DFT results

cubic Ca6GaBiO2 (Fm-3m) by DFT-r2SCAN -> density 4.14 g/cm³, cohesive energy per atom 4.04 eV per atom, total DOS at the Fermi energy 0.019 per eV per atom
Cu: the Cu(111) surface with 2 C and 3 O added, structure fbe5c5 by PBEsol -> net change in energy since the start 0.41 eV